rev-vdW-DF2 predicts that a 2D slab of SiAsS (space group P-1) (1 layer) has a cleaving energy of 0.29 J/m².
MACE-MPA-0 (machine-learned potential) gives Ti3NbAl8 (space group Cm) a ΔE_f of -0.42 eV atom⁻¹.
rVV10 gives a 2D slab of PbO (space group P6_3mc) (2 layers) a CBM effective mass of 0.63 m0.
WC gives the (11-20) surface of MgCd2ZnS4 (space group R3m) (6.0 Å film) an ionization energy of 6.00 eV.
HSE06 predicts that a (10-10)-oriented film of Hf6Sb2As (about 13 Å thick (on the ordered crystal's own axes), with Nb for the outermost Hf) has a computed band gap of 0.00 eV.
HSE12 gives an As_Si center in monoclinic Pt3Si (1 in 8) a density of states within about 0.4 eV of the Fermi energy of 0.188 states/eV per atom.
MACE-MPA-0 (machine-learned potential) predicts that RuNiCu (space group Imm2) has a G_H of 76.54 GPa, an isotropic Young's modulus in the Voigt–Reuss–Hill (VRH) scheme of 204.2 GPa, a polycrystalline Poisson's ratio ν (Hill average) of 0.334, a polycrystalline longitudinal sound velocity of 5.536 km/s, a S-wave velocity of the polycrystalline material of 2.765 km/s and a Debye temperature derived from elastic moduli of 399.6 K.
PBEsol gives a neutral Ni vacancy (site 2 of 3) in Ni5Si (space group Pmmn) (24-atom cell) a density of states within about 0.4 eV of the Fermi energy of 1.259 states/eV per atom, a M_tot per cell of 0.001 Bohr magnetons and a maximum spin magnetic moment on a single atom of 0.000 Bohr magnetons.